hafnium oxide, Hf PKA, baddeleyite-type P2_1/c (a < b < c, β = 99°), 7-fold coordinated by O, 192 atoms, T = 0 K, PKA direction [-0.6 -0.44 1], 25° from the direction toward a bonded neighbour, passing 0.9 Å from the O atom 2.0 Å ahead; r2SCAN molecular dynamics (remark: this method missed its lab check in oxides; may be off, as a trajectory didn't conserve energy well; the damage lies in a narrow window, as a stronger kick left none; from the kinematics of one head-on collision with a free atom); minimum incident H ion energy to transfer the threshold displacement energy (any surviving defect) 734 eV; minimum incident He ion energy to transfer the threshold displacement energy (any surviving defect) 191 eV; minimum incident B ion energy to transfer the threshold displacement energy (any surviving defect) 76.1 eV; minimum incident F ion energy to transfer the threshold displacement energy (any surviving defect) 47.2 eV; minimum incident Ar ion energy to transfer the threshold displacement energy (any surviving defect) 27.4 eV; minimum incident As ion energy to transfer the threshold displacement energy (any surviving defect) 19.7 eV
molybdenum disulfide, S PKA, 2H stacking, 3 Mo nearest neighbours, 0 K, 150-atom cell with r2SCAN+rVV10 lattice parameters, initial velocity roughly 3° from [0001], at 47° to a bond, line of flight passing 0.2 Å from the S atom 3.1 Å ahead; r2SCAN molecular dynamics (remark: not checked against measurements; from the kinematics of one head-on collision with a free atom); minimum incident H ion energy to transfer the threshold displacement energy (any surviving defect) 263 eV; minimum incident He ion energy to transfer the threshold displacement energy (any surviving defect) 78.8 eV; minimum incident B ion energy to transfer the threshold displacement energy (any surviving defect) 41.2 eV; minimum incident F ion energy to transfer the threshold displacement energy (any surviving defect) 33.3 eV; minimum incident Ar ion energy to transfer the threshold displacement energy (any surviving defect) 31.5 eV; minimum incident As ion energy to transfer the threshold displacement energy (any surviving defect) 37.0 eV
aluminum antimonide (F-43m), Al PKA, PKA coordinated by 4 Sb, 144-atom supercell, 0 K, recoil direction [-1 0.15 0.55], 46° from the direction to a bonded neighbor, impact parameter 1.2 Å with the Sb atom 5.0 Å ahead; r2SCAN molecular dynamics (remark: not checked against measurements; from the kinematics of one head-on collision with a free atom); minimum incident H ion energy to transfer the threshold displacement energy (any surviving defect) 142 eV; minimum incident He ion energy to transfer the threshold displacement energy (any surviving defect) 43.8 eV; minimum incident B ion energy to transfer the threshold displacement energy (any surviving defect) 24.1 eV; minimum incident F ion energy to transfer the threshold displacement energy (any surviving defect) 20.3 eV; minimum incident Ar ion energy to transfer the threshold displacement energy (any surviving defect) 20.5 eV; minimum incident As ion energy to transfer the threshold displacement energy (any surviving defect) 25.3 eV